Computed values

r²SCAN+rVV10 run on NF3 adsorbed on aminated monoclinic HfO2(001), with 3.8 bridging NH2 and 3.8 bridging OH per nm², coverage 0.95 per nm², reacted: split into NF2 (on N) and F (on Hf), 1 F-N bond opened (remark: not checked against measurements; the surface is metastable, as it has a lower form; other products may be lower) finished: energy of reactive adsorption from the gas phase, negative for exothermic adsorption = -2.80 eV
HSE06 run on 4H-silicon carbide, Si-site Mg next to C-site P (MgSi–PC), on the quasi-cubic site of C and the quasi-cubic site of Si, net spin 2 μB at charge +1 and 1 μB at charge 0 (remark: the spin is unsure) finished: trap level E_t − E_v (+/0) = 0.44 eV, donor ionization energy (+/0) = 2.70 eV